Calculated properties

According to HSE06 on r²SCAN geometries, a Ga atom (neighbours O at 1.80, 1.80, 1.86 and 1.97 Å; nearest metal Zn at 2.96 Å; 2.42 Å from the defect) at interstitial H (charge +1; as a hydroxyl; nearest metals Ga at 2.4 Å, In at 2.6 Å, Zn at 2.8 Å, Ga at 3.2 Å and Zn at 3.3 Å) in a-InGaZnO4 (low density, 4.75 g/cc) (remark: such values missed their lab check; a learned potential made the glass) has a ⁷¹Ga C_Q of 28.5 MHz and a quadrupolar asymmetry parameter ηQ of 0.42.